Simulation summary

With HSE06, we obtain for AuSn2Sb (space group R-3m) (remark: doubtful: it includes the strain energy of another functional's geometry) a formation energy of 0.00 eV per atom.
With HSE06, we obtain for Nb8In (space group Fmmm) a formation energy of 0.00 eV per atom.
Calculations on La2AgC (space group R-3m) with mBEEF yield a formation energy of -0.22 eV per atom.
With r2SCAN-L, we obtain for TaNiCu2 (space group P4mm) a formation energy of 0.01 eV per atom.